DFT results

Within DFT (r2SCAN), the Sc-Ni-Rh-Cu compound Sc₄Ni₂RhCu in R3̄m is found to have a 11 component of the elastic stiffness tensor in Voigt notation of 186 GPa, a 12 component of the elastic stiffness tensor in Voigt notation of 83.8 GPa, a 13 component of the elastic stiffness tensor in Voigt notation of 82.3 GPa, a 33 component of the elastic stiffness tensor in Voigt notation of 186 GPa, a 44 component of the elastic stiffness tensor in Voigt notation of 52.9 GPa and a 14 component of the elastic stiffness tensor in Voigt notation of 0.1 GPa.

Within r2SCAN+rVV10, BaN in C2/m is found to have a N NQCC (absolute value) of 0.915 MHz and a highest N NQR frequency of 0.835 MHz.

NaBaTaSe4 in P21/m was studied in r2SCAN+rVV10, where its Na-site Vzz equals 0.41 ×10²¹ V/m², its asymmetry parameter of the electric field gradient at Na equals 0.10, its Na NQCC (absolute value) equals 1.02 MHz, its highest Na NQR frequency equals 0.513 MHz, its Ba-site Vzz equals -5.08 ×10²¹ V/m² and its asymmetry parameter of the electric field gradient at Ba equals 0.37.

the Sr-La-Zn compound Sr₂LaZn₆ in P6/mmm was studied in DFT (r2SCAN), where its (ρλ)_max (worst transport axis) equals 16.6 ×10⁻¹⁶ Ω m².

the thallium scandium selenide Tl₅ScSe₄ in C2/m was studied in r2SCAN+rVV10, where its average net Bader charge per Tl atom equals 0.46 e, its average net Bader charge per Sc atom equals 1.81 e and its average net Bader charge per Se atom equals -1.02 e.

the strontium lanthanum phosphide Sr₃LaP₃ in P2₁3 was studied in r2SCAN+rVV10, where its linear pressure coefficient of Eg equals -49.4 meV/GPa, its calculated hydrostatic deformation potential of the gap (dE_g/dlnV) equals 2.37 eV, its calculated volume deformation potential of the minimum direct band gap equals 2.37 eV and its bulk modulus of elasticity equals 48.0 GPa.

Within r2SCAN+rVV10, the francium rubidium titanium selenide FrRbTiSe₃ in C2/m is found to have a Fr-site Vzz of 6.66 ×10²¹ V/m², an asymmetry parameter of the electric field gradient at Fr of 0.61, a Rb-site Vzz of -2.15 ×10²¹ V/m², an asymmetry parameter of the electric field gradient at Rb of 0.32, a Rb NQCC (absolute value) of 6.96 MHz and a highest Rb NQR frequency of 3.54 MHz.

Within DFT (r2SCAN), the tantalum copper boride Ta₄CuB in P4/mcc is found to have an elastic shear modulus of 119 GPa, a tensile modulus of 304 GPa, a negative ratio of transverse to axial strain of 0.28, a mass density of 15 g/cc, a bulk modulus of elasticity of 228 GPa and an elastic anisotropy index Aᵁ of 0.14.

the tin bismuth antimonide Sn₄BiSb₃ in Pm3̄m was studied in r2SCAN+rVV10, where its Re εr at 633 nm wavelength equals -38 and its imaginary permittivity ε″ at 633 nm equals 21.

Within DFT (r2SCAN), the Ca-La-Au compound Ca₂LaAu₂ in P2₁/m is found to have a width of the photon-energy range with hyperbolic dispersion of 0.00 eV and an avg. Im ε_inter for λ from 800 to 2500 nm of 33.

Within r2SCAN+U, Na4Co7O14 in P-6 is found to have a ΔE to next VB (same spin) of 0.02 eV.

Within r2SCAN+rVV10, the potassium magnesium neptunium sulfide K₂MgNp₂S₆ in C2/m is found to have an electron density-of-states effective mass of 9.5 m_0, an effective density of states in the conduction band at 300 K of 7.4e+20 cm⁻³, a spacing of the two lowest conduction bands in the spin channel of the CBM of 0.05 eV, a hole eff. mass of 16 m_0, a density of states effective mass of holes of 16 m_0 and a valence-band effective DOS at 300 K of 1.6e+21 cm⁻³.